[r2SCAN+rVV10] AlSb in F-43m, Rh on Al's site: d_NN(Rh–Sb) at q = +2 = 2.57 angstrom, off-center displacement of Rh (charge state +2) = 0.11 angstrom, d_NN(Rh–Sb) at q = +1 = 2.57 angstrom, off-center displacement of Rh (charge state +1) = 0.01 angstrom